First-principles data

[DFT (PBEsol)] CrN (space group I4/mmm), -4.5% biaxial strain in the (001) plane, other dimensions held: mean distance to the closest neighbouring atom = 1.948 Å, shortest Cr–neighbor distance in the first coordination shell = 1.948 Å, longest Cr–neighbour distance in the first coordination sphere = 2.029 Å
[HSE06 hybrid DFT] LaSc2BiO6 (space group R32): calculated minimum direct energy gap = 2.938 eV
[DFT (PBE)] Sr2CuO2I2, 2D form, isotropic in-plane strain of -0.5%: total energy per atom referenced to zero strain = 0.551 meV atom⁻¹
[DFT-LDA] hexagonal YNbSe2Te2 (space group P-6m2, #187) (remark: doubtful: it includes the strain energy of another functional's geometry): formation energy per atom = -0.78 eV atom⁻¹